First-principles data

Q: What does rev-vdW-DF2 give for solid Mg(C7H19Si2)2(C4H10O) (C7H19Si2 has SMILES C[Si](C)(C)[CH-][Si](C)(C)C, C4H10O has SMILES CCOCC) (molecular crystal, space group C2221, 2 formula units per primitive cell)?
A: The average magnesium–oxygen bond length is 2.054 angstrom, the average magnesium–carbon bond length is 2.147 angstrom, the smallest intermolecular H–H separation is 2.21 angstrom, the shortest intermolecular Si···H distance is 3.34 angstrom and the shortest intermolecular C···H distance is 3.00 angstrom.